Computed values

| crystal | case | theory | remark | magnitude of the difference between its faces' vacuum levels [eV] |
|---|---|---|---|---|
| vacuum-separated Hf0.5Zr0.5O2 (111) slab containing 5 cation planes and constructed from the nonpolar orthorhombic structure (space group Pbcn) | indexed with a = 4.9 Å, b = 5.7 Å, c = 5.2 Å, Hf and Zr on alternating planes, each surface with 2 NH in place of O per 48 Å² | PBEsol on r²SCAN+rVV10 geometries | not checked against measurements; it may have no barrier to the lower form; sensitive to the arrangement of H; only metastable | 0.12 |